At the r²SCAN+U level, monoclinic MnNiF4 [C2/m] shows an E_form of -2.51 eV per atom.
In the lab, Mg2Sn (Fm-3m) shows a formation enthalpy of -76.57 kJ/mol. According to DFT-PBE, antifluorite dimagnesium stannide has an E_form of -0.19 eV per atom.
According to r²SCAN+U, tetragonal RuFeSr2O6 [I4/m] has an E_form of -2.29 eV per atom.
According to r²SCAN+rVV10, cubic BiAc2As [Fd-3m] has an E_form of -1.51 eV per atom.
According to DFT-PBE, cubic FeLi3P2 [Pn-3m] has an E_form of -0.46 eV per atom.
At the DFT-r2SCAN level, tetragonal Pd3Ca4Si13 [P4mm] shows an E_form of -0.40 eV per atom.
According to DFT-PBE, Li2Al3B10 [Cmmm] has an E_form of -0.14 eV per atom.
According to DFT-r2SCAN, rhombohedral Co3MoTaSi [R3m] has an E_form of -0.29 eV per atom.
According to DFT-r2SCAN, spinel CoNi2S4 has an E_form of -0.49 eV per atom.
According to DFT-r2SCAN, orthorhombic Mo5O2F13 [Cmmm] has an E_form of -2.51 eV per atom.
At the DFT-r2SCAN level, WRuB [Cmcm] shows an E_form of -0.13 eV per atom.
Experiment gives TiAl3 (I4/mmm) a formation enthalpy of -35 kcal/mol (298 K). According to DFT-r2SCAN, L12 titanium trialuminide [Pm-3m] has an E_form of -0.41 eV per atom.
At the DFT-r2SCAN level, rhombohedral CoVTaB5 [R-3m] shows an E_form of -0.58 eV per atom.
According to DFT-PBE, orthorhombic In3ZnMg2Ce [Fmm2] has an E_form of -0.17 eV per atom.
At the r²SCAN+rVV10 level, TlAl(SO4)2 [R-3m] shows an E_form of -1.85 eV per atom.
According to DFT-PBE, monoclinic IrSn2NaS6 [C2/m] has an E_form of -0.62 eV per atom.